Calculated properties

According to PBEsol, a Si adatom on Pd(111) has a nearest-neighbour distance to Pd at the saddle point for the most facile hop of 2.21 angstrom, a transition-state height above the clean surface's topmost atom, for the lowest-barrier hop of 1.54 angstrom, a Bader charge at the saddle point of the lowest-barrier hop of 0.96 e and a size of the adatom's Hirshfeld spin moment at the activated state of the easiest hop of 0.00 μB.